DFT results

Formula; Symmetry; Theory; Remark; Net magnetic moment [μB per atom]
Ag2ZnSnS4; I-42m; HSEsol; -; 0.00
tetragonal strontium magnesium tungstate; -; r²SCAN; -; 0.00
orthorhombic Ti₃GeO₈; C222; r²SCANh; -; 0.00
tetragonal Li₄TiS₄; I4̄2m; r²SCAN; -; 0.00
Nd3InS6; Pnnm; r²SCAN+rVV10; 4f moments left out; 0.00
monoclinic Hf₂Ni₂Si₃; C2/m; r²SCAN; -; 0.00
orthorhombic ordered Mg₀.₈Cd₀.₂Se; Cmc2₁; r²SCAN+rVV10; -; 0.00
rhombohedral ordered CdSe₀.₅S₀.₅; R3m; r²SCAN; -; 0.00
Mn2Co; Cmcm; r²SCAN; -; 0.00
tetragonal Zn₂GeSiAs₄; I4̄; r²SCAN; -; 0.00
β-thulium pyrosilicate; -; r²SCAN+rVV10; 4f moments left out; 0.00
orthorhombic BaNd₂NiO₅; Immm; r²SCAN+U; 4f moments left out; 0.00
tetragonal Lu₂Cu₂In; P4/mbm; r²SCAN; -; 0.00
monoclinic HfZr₅C₅; C2/m; r²SCAN; -; 0.00
CdI2-type silicon(IV) sulfide; -; vdW-DF3-opt2; -; 0.00
rhombohedral gallium sesquiselenide (Ga₂Se₃); R3̄m; HSE06+D3; -; 0.00